Calculated properties

K₇LiS₄ (space group P4̄3m) was studied in DFT-r2SCAN (remark: doubtful: it includes the strain energy of another functional's geometry), where its mixing enthalpy with respect to Fm3̄m Li₂S and Fm3̄m K₂S equals 75.31 meV per atom.
KLiS (space group F4̄3m) was studied in DFT (LDA) (remark: doubtful: the cell and its end members may not have kept one structure), where its mixing enthalpy with respect to Fm3̄m Li₂S and Fm3̄m K₂S equals 243.0 meV per atom.